DFT results

| crystal | space group | case | theory | remark | result |
|---|---|---|---|---|---|
| HfO2 | Pca21 | Mg on Hf's site, charge -1, spin 1/2, about C1 symmetry, nucleus: Hf with 7 O at 2.02 to 2.26 Å, 2.26 Å from the atom with the most spin | HSE06 | this charge is never the stable one; the electron may be partly the host's own | Voronoi spin population of the atom -0.011 electrons; l = 1 component of the spin population in the atom's PAW sphere -0.001 electrons; Nd↑ − Nd↓ in the atom's PAW sphere -0.011 electrons |
| 4H-SiC | No. 186 | Mo incorporated on the Si sublattice (Mo(Si)), 4H polytype, charge +1, spin 1/2, on the quasi-cubic site of Si, about Cs symmetry, nucleus: C with 3 Si at 1.89 to 1.91 Å and 1 Mo at 2.01 Å, 2.01 Å from the atom with the most spin | r2SCAN on HSE06 geometries | - | Voronoi spin population of the atom 0.019 electrons |
| Si-I | - | Au–S complex (Au(Si)–S(Si)), charge 0, spin 1/2, about Cs symmetry, nucleus: Si with 4 Si at 2.36 to 2.37 Å, 5.91 Å from the atom with the most spin, mean of 2 alike | HSE06 | - | Voronoi spin population of the atom 0.036 electrons; s contribution to the site's PAW-sphere spin magnetisation 0.004 electrons; l = 1 component of the spin population in the atom's PAW sphere 0.013 electrons; Nd↑ − Nd↓ in the atom's PAW sphere 0.001 electrons |
| HfZrO4 | Pc | F on O's site next to Ti on Hf's site, polar orthorhombic phase, Hf and Zr in alternate (001) planes, charge +2, spin 1/2, on the O site with 1 Hf and 2 Zr at a mean 2.11 Å, about C1 symmetry, nucleus: F with 2 Zr at 2.11 to 2.24 Å and 1 Ti at 2.44 Å, part of the defect, 2.75 Å from the atom with the most spin | HSE06 | - | Voronoi spin population of the atom -0.002 electrons |